Simulation summary

[DFT-PBEsol] CdHgSe2 (space group P3m1): C44 = 11.90 GPa, Voigt-Reuss-Hill Poisson ratio ν_VRH = 0.375, speed of sound (longitudinal, polycrystalline) = 3.208 km s⁻¹, vt (polycrystal) = 1.434 km s⁻¹, Debye temperature (elastic) = 157.4 K